Compound  Symmetry  System  Theory  Remark  Result  experiment
cubic PbHfO3  -  -  rev-vdW-DF2  -  mean electron mass 0.27 electron masses  -
GaS  -  freestanding sheet, uniaxial ε = -1.6% along the shortest lattice translation  PW91  -  energy relative to the unstrained cell 1.891 meV/atom; uniaxial stress, positive in tension -1.240 N/m  -
SnSi5  Imm2  biaxial ε_∥ = -1%, (001) plane  PET-OMAD-S (machine-learned potential)  -  volume 21.8 Å³ per atom  -
face-centered cubic Co  -  -  DFT (PBEsol)  -  net moment 1.66 μB per atom  saturation moment per atom 1.7 μB (fcc, approximate value)
beta-tridymite SiO2  P63/mmc  +2% biaxial strain parallel to (0001), zero out-of-plane strain  DFT (PBEsol)  -  calculated band gap 5.24 eV  unstrained SiO2 (phase not stated): band gap 9.0 eV (indirect)
Na3CuI4  R-3m  at 1 GPa  DFT (PBEsol)  -  calculated band gap 1.78 eV  -
Pb2GaSbO6  P4/mmm  -  DFT (PBE)  doubtful  hole mass (harmonic mean over directions) 1.443 m_e  -
AgBiO2  P4mm  -  PBE+D3(BJ)  -  density 9.525 g/cm³; mean distance to the nearest neighbour 2.293 Å; lattice constant a 4.080 Å; lattice constant c 3.653 Å; mean distance from the Ag site to its 4 nearest neighbours 2.342 Å  -